First-principles data

FeAlRh2O6 (space group P-6m2) was studied in r2SCAN+U, where its bulk modulus B equals 230 GPa.
Within r2SCAN+rVV10, NiCu2GeP4 (space group P1) is found to have an average volume per atom of 15.6 A^3/atom.